Formula & System & Theory & Remark & Result \\
\hline
bare Ru(0001) & reaction Ru(EtCp)(dmpd) → C14H19Ru* + H* (by C-H scission; Ru(EtCp)(dmpd) = (2,4-dimethylpentadienyl)(ethylcyclopentadienyl)ruthenium) at a full inhibitor layer of pyridine (bound by pyridine → pyridine*; 2.5 per nm²), less one molecule per cell,, 1.57 nm² cell & rev-vdW-DF2//r²SCAN+rVV10 & not checked against measurements & reaction energy (from the separated reactants to the adsorbed products) -1.43 eV \\
SiH2F* dissociation to SiHF* + H* at the (111) surface of molybdenum & - & rev-vdW-DF2 & not checked against measurements & reaction energy (each species adsorbed separately) -0.14 eV \\